| crystal | symmetry | system | theory | remark | result |
|---|---|---|---|---|---|
| WCl6 on a free-standing MoS2 monolayer | - | coverage 0.72 per nm², intact | RPBE-D3//r²SCAN+rVV10 | not checked against measurements | Ead (negative values indicate attraction to the surface) -0.59 eV |
| amorphous InGaZnO4 | - | O atom (neighbours Ga at 2.00 Å (which has 6 O), In at 2.17 Å (4 O), In at 2.21 Å (5 O), Ga at 2.23 Å (4 O); 2.57 Å from the defect) at an O vacancy holding one H (charge +1; as H on metal; the missing O was bonded to 2 In and 1 Ga; nearest metals Ga at 1.9 Å, In at 2.1 Å, In at 2.7 Å, In at 3.5 Å and In at 3.6 Å) | LAK ΔSCF on r²SCAN geometries | not checked against measurements; a learned potential made the glass; without the cell's charged background, about 0.2 eV higher per unit of positive charge | O 1s chemical shift in binding energy, referenced to the average of all O sites in the defect-free film -0.49 eV |
| free-standing (001) slab of monoclinic (P21/c) HfO2 with 6 cation layers | - | bare | HSE06 on r²SCAN+rVV10 geometries | not checked against measurements; the k-mesh can miss a band edge | bulk-referenced electron affinity (average of the two surfaces) 2.84 eV |
| gas-phase dissociative electron attachment e⁻ + ZnEt(SH) → ZnEt⁻ + SH | - | - | r²SCAN-D4//ωB97X-D3(BJ) | not checked against measurements | thermochemical reaction threshold ΔE(0 K) 2.90 eV |
| diamond-cubic Ge | Fd-3m | B migration by the interstitial mechanism, path: the lowest for long-range travel, charge +1 | HSE06 | a rival form or path lies close; the same calculation in r2SCAN missed its lab check | lowest principal value of the elastic dipole difference, saddle point minus orientation-averaged ground state (positive = expansive) -2.0 eV; middle eigenvalue of ΔP = P_saddle − ⟨P_ground state⟩, with ⟨ ⟩ the average over orientations (positive for lattice expansion) -2.0 eV; maximum eigenvalue of the elastic dipole difference P_saddle − ⟨Pgs⟩, with ⟨ ⟩ the average over orientations (positive = expansive) 2.5 eV |
| gaseous Ta(tBu)Cl4 | - | name: (tert-butyl)tetrachlorotantalum | r²SCAN-D4//ωB97X-D3(BJ) | not checked against measurements | vertical ionisation energy (VIE) 9.58 eV; adiabatic IP 7.88 eV; vertical electron affinity (VEA) 1.73 eV; adiabatic electron affinity (EA_a) 2.02 eV; first VDE of the corresponding monoanion 2.24 eV |
| amorphous multicomponent oxide with In, Ga and Zn cations in a mole ratio of 1:1:2 | - | O atom (bonded to 2 In and 1 Ga; to 2 In, 1 Ga and 1 Zn without the defect; 3.10 Å from the defect) at an O vacancy holding two H (charge +2; as one H on metal and a hydroxyl; the missing O was bonded to 1 In and 3 Zn; nearest metals Zn at 2.0 Å, Zn at 2.0 Å, In at 2.1 Å, Zn at 2.4 Å and Zn at 3.6 Å) | HSE06 on r²SCAN geometries | such values missed their lab check; a learned potential made the glass | ¹⁷O C_Q 5.49 MHz |
| SiC on the Si-terminated (10-12) surface of NbSi2 | - | - | optB88-vdW//rev-vdW-DF2 | the same calculation in rev-vdW-DF2 missed its lab check | formation energy relative to CH4(g), SiH4(g) and H2(g) 0.65 eV |
| bare Ru(0001) surface | - | F atom (bonded to Hf) of intact adsorbed HfF4, coverage 0.99 per nm² | r²SCAN+rVV10 | - | fluorine–hafnium bond length 1.90 angstrom; height above the topmost non-hydrogen atom of the adsorbate-free surface 3.9 angstrom |
| a-Si2N2O surface with 1.7 NH2 nm⁻², 3.4 OH nm⁻² and 3.4 NH nm⁻² | - | reaction N-H* + HfCl4 → N-HfCl3* + HCl, 1.18 nm² cell, gas at 10 Pa | transition-state theory on rev-vdW-DF2//r²SCAN+rVV10 | this method missed its lab check on sticking probabilities; a lower path may exist; includes a surface proton's move; its edge-sharing tetrahedra may be unusually reactive; one patch of a glass that a learned potential made; the slab has a lower form; with estimated vibrations | decadic logarithm of the rate coefficient in s⁻¹ for reaction out of the adsorbed state at 250 °C -2.5 |
| 3C-SiC | F-43m | interstitial N | DD-RSH-CAM | - | shortest N–C separation, defect charge +2 1.26 angstrom; shortest N–C separation, defect charge +1 1.32 angstrom; shortest N–C separation, defect charge 0 1.38 angstrom; shortest N–C separation, defect charge -1 1.40 angstrom |
| O-site N at the (11-20) 180° domain boundary in R3c LiNbO3 | - | the Y wall, charge -1, defect at (0.875, 0.25, 0.625) of the non-polar parent's rhombohedral cell, one defect per 82 Å² of wall | HSE06 on r²SCAN+rVV10 geometries | not checked against measurements; uncorrected for its images' field, which can attract the wall | Eb to the domain wall (positive if attractive) 0.078 eV; absolute difference in defect energy between the two domains 0.001 eV |